Computed values

At the r²SCAN level, the (0001) face of barium gadolinium oxide Ba3Gd4O9 (R32, #155) (Gd termination above 3 O) shows an on-site magnetic moment μ of the outermost Gd atoms of 6.72 μ_B.
At the r²SCAN level, AgSiTeO6 (110) (C2/c, #15) (Si termination above 2 O (out of TeO2), O, O, Te (out of TeO2) and Ag2O4) shows an on-site magnetic moment μ of the outermost Ag atoms of 0.39 μ_B.
According to r2SCAN+U, the (111) face of barium cobalt uranium oxide Ba2CoUO6 (Fm-3m, #225) (a half layer of Co termination above BaO3) has an on-site magnetic moment μ of the outermost Co atoms of 2.33 μ_B.
According to r²SCAN, the (110) surface of Co3InN (Pm-3m) (ending in half a plane of Co over CoInN) has an on-site magnetic moment μ of the outermost Co atoms of 1.66 μ_B.
According to r2SCAN+rVV10, the (010) face of neptunium triiodide (NpI3) (Cmcm, #63) (I termination above 2 I) has an on-site magnetic moment μ of the outermost Np atoms of 3.86 μ_B.
At the r2SCAN+U level, Cs2Ni(NO3)4 (010) (P-1, #2) (a half layer of O termination above a half layer of O, a half layer of O, N, a half layer of O and N) shows an on-site magnetic moment μ of the outermost Ni atoms of 1.63 μ_B.
According to r²SCAN, the (10-1) face of lanthanum aluminum chromium sulfide La3AlCrS7 (P2_1, #4) (S termination above S and La) has an on-site magnetic moment μ of the outermost Cr atoms of 3.23 μ_B.
According to r2SCAN+U, orthorhombic yttrium chromite (121) (O termination above 3 O) has an on-site magnetic moment μ of the outermost Cr atoms of 2.28 μ_B.
According to r²SCAN, the (111) surface of MgTiZn2 (P4/mmm) (ending in MgTiZn2 over MgTiZn2) has an on-site magnetic moment μ of the outermost Ti atoms of 1.06 μ_B.
According to r2SCAN+U, the (11-20) face of zinc cobalt oxide Zn4CoO5 (P3m1, #156) (Zn4CoO5 termination above Zn4CoO5, pattern: 2 of 2 that end so) has an on-site magnetic moment μ of the outermost Co atoms of 2.40 μ_B.
At the r2SCAN+rVV10 level, the (011) face of osmium tetrabromide (OsBr4) (Pbca, #61) (Br termination above Br, OsBr3 and OsBr3) shows an on-site magnetic moment μ of the outermost Os atoms of 1.10 μ_B.
At the r²SCAN level, double perovskite barium magnesium rhenium oxide (111) (a half layer of Mg termination above BaO3) shows an on-site magnetic moment μ of the outermost Re atoms of 0.37 μ_B.
According to r²SCAN, the (110) surface of ZnNi2O4 (I41/a) (ending in half a plane of Zn over O) has an on-site magnetic moment μ of the outermost Ni atoms of 0.82 μ_B.
According to r²SCAN, the (010) surface of Sc3Fe2Si3 (Cmcm) (ending in 2 Sc over 2 Si) has an on-site magnetic moment μ of the outermost Fe atoms of 1.77 μ_B.
According to r²SCAN, the (111) face of Cr-Ir compound CrIr3 (Pm-3m, #221) (CrIr3 termination above CrIr3) has an on-site magnetic moment μ of the outermost Ir atoms of 0.40 μ_B and an on-site magnetic moment μ of the outermost Cr atoms of 2.97 μ_B.
According to r2SCAN+U, CaNiP2O7 (100) (P-1, #2) (O termination above O) has an on-site magnetic moment μ of the outermost Ni atoms of 1.71 μ_B.